Computed values

Hf3PtCu2Zn3 in P-62m, no. 189, (10-10)-oriented surface, 17.7 Å slab by HSE (remark: doubtful: it includes the strain energy of another functional's geometry) => surface energy γ 2.12 J/m²
Cs7RbAs2I2 in Pm, no. 6 by r²SCAN => density 3.369 g/cm^3, nearest-neighbor distance averaged over all atoms 3.624 Å, unit-cell parameter a 10.73 Å, b-axis length 6.327 Å, unit cell dimension c 10.96 Å, β angle of the conventional unit cell 109.9 °
wurtzite BeO in P63mc, P substituting for O, 2.78% P by GGA-PBEsol => cell spin magnetic moment 1 μ_B, maximum atom-resolved spin moment 0.287 μ_B
BaMg2AgGa in I4mm, no. 107, strontium substitutional on barium (SrBa), sublattice concentration 1/5 by r²SCAN => unit-cell parameter a 4.734 Å, unit cell dimension c 11.57 Å, avg. dopant–NN distance (16 neighbors) 3.654 Å, volume change per atom -1.225 %
L21 HfNi2Sn by GGA-PBEsol => formation energy per atom -0.53 eV/atom
In8P3As5 in R3m, no. 160, neutral oxygen interstitial defect (O_i), 48-atom supercell, referenced to the pure elements by MACE-MPA-0 (machine-learned potential) => E_f -1.71 eV
Fe4IrCoGe2 in P-4m2, As substituting for Ge, 1 in 8 by r²SCAN => substitutional energy 0.49 eV
AgBiOSe in P4/nmm, no. 129, neutral silver interstitial (Ag_i), 32-atom supercell, referenced to the pure elements by r2SCAN+D3(BJ)+SOC => E_f 2.01 eV
FeCo2Ga in Fm-3m, Ir substituting for Co, 1 in 16 by GGA-PBEsol => DOS within ~0.4 eV of E_F 0.517 states/eV per atom, DOS spin polarization near E_F -15.84 %, cell spin magnetic moment 39.92 μ_B, maximum atom-resolved spin moment 2.797 μ_B
Nb3V4Sn2 in P-3m1, no. 164, (11-20)-oriented surface, 9.0 Å slab by LDA (remark: doubtful: it includes the strain energy of another functional's geometry) => surface energy γ 2.32 J/m²
Ni5Al3 in Cmmm, Pd substituting for Ni (next to 6 Al and 6 Ni), 1 in 20 by HSE => substitutional energy -0.47 eV
PdGeBi in C2/m, no. 12 by GGA-PBEsol => incompressibility 88 GPa
Y2Pt2Bi in P4/mbm, no. 127, (100)-oriented surface, 15.8 Å slab by HSE (remark: doubtful: it includes the strain energy of another functional's geometry) => surface energy γ 1.22 J/m²
HfZr2S2Te4 in Cm, no. 8 by HSE06+D3(BJ) => theoretical energy gap 0.00 eV
NaAuCo2O4 in C2/m, no. 12 by DSH (remark: doubtful: the k-points may have missed a band edge, or a crossing of bands) => theoretical energy gap 3.60 eV
Y2Sc4As3Te3 in P-1, no. 2 by rMS-RPBEl (remark: doubtful: it includes the strain energy of another functional's geometry) => enthalpy of mixing ΔH_mix from the R-3m end members Sc2AsTe and Y2AsTe 11.74 meV per atom